formula	space group	case	theory	N(E) within ~0.4 eV of EF [states/eV per atom]
rhombohedral Mg2YCu2Ge2	R-3m	Sn on the Ge site (Sn_Ge), 1 in 8	optB88-vdW	0.237
Ni4Cu3Al	Pmm2	neutral Ni-on-Al antisite, 32-atom cell	DFT-PBEsol	0.940